{"formula": "aqueous-phase reaction between H2O and SiHBr(SiH3)2 forming HBr and SiH(OH)(SiH3)2", "case": "undissociated solutes at 1 mol L⁻¹ in pure water, no explicit solvent molecules", "xc": "DLPNO-CCSD(T)/CBS//B3LYP-D4 plus ωB97M-V/SMD solvation", "remark": "checked against only a few measurements", "Gibbs free energy of reaction at 25 °C [kJ mol⁻¹]": 22.3}